Calculated properties

compound & space group & case & theory & result \\
\hline
GST & #8 & +3% equibiaxial strain in (001), other strain components zero & CHGNet 0.3.0 (machine-learned potential) & strain energy 7.028 meV per atom; mean biaxial stress (tension positive) 1.095 GPa \\
Hg6S2SeTe3 & Cm & -2% biaxial strain in the (001) plane & DFT (LDA) & strain energy 4.603 meV per atom; mean biaxial stress (tension positive) -1.235 GPa \\
Ta₂NbWC₄ & #187 & (0001) biaxial strain, ε = -2% & MACE-MPA-0 (machine-learned potential) & strain energy 17.82 meV per atom; mean biaxial stress (tension positive) -13.44 GPa \\
ordered In₀.₇₅Ga₀.₂₅Te₀.₅Se₀.₅ & #156 & (0001) biaxial strain, ε = -2.4% & r²SCAN+rVV10 & strain energy 9.269 meV per atom; mean biaxial stress (tension positive) -2.069 GPa \\
WMo3S8 & P-6m2 & -0.8% biaxial strain in the (0001) plane & rVV10 & strain energy 1.971 meV per atom; mean biaxial stress (tension positive) -2.145 GPa \\
ordered AlAs₀.₁₂₅P₀.₃₇₅Sb₀.₅ & #160 & +2% axial strain in the [112̄0] direction & DFT-PBEsol & strain energy 2.719 meV per atom; uniaxial tensile stress (negative in compression) 1.748 GPa \\
SrCaPbTiO₆ & #82 & (001) biaxial strain, ε = -2.25% & DFT-PBEsol & strain energy 10.67 meV per atom; mean biaxial stress (tension positive) -6.176 GPa \\
Ru₃IrCo₃ & #156 & -3% strain along the [0001] axis, no transverse cell relaxation & PET-OMat-S (machine-learned potential) & strain energy 17.22 meV per atom; uniaxial tensile stress (negative in compression) -15.02 GPa \\